Computed values

Cd1 K1 Sb1 in #129, (001) biaxial strain, ε = -3% by r²SCAN -> strain energy Es 11.61 meV atom⁻¹, mean in-plane normal stress in the tension-positive convention -1.940 GPa
Cu1 Ga2 In1 O4 in #187, (10-10) biaxial strain, ε = +1.6% by PBE+U -> strain energy Es 4.818 meV atom⁻¹